1. wurtzite GaN (P63mc), B on Ga's site next to interstitial F, charge 0, spin 1/2, about Cs symmetry, nucleus: Ga with 4 N at 1.92 to 1.95 Å, 1.92 Å from the atom with the most spin: HSE06 (remark: the isotropic part lacks core polarization) smallest-magnitude principal value of the ⁶⁹Ga hyperfine tensor -37.4 MHz, ⁶⁹Ga A-tensor eigenvalue of intermediate magnitude -43.9 MHz, largest-magnitude principal value of the ⁶⁹Ga hyperfine tensor -46.2 MHz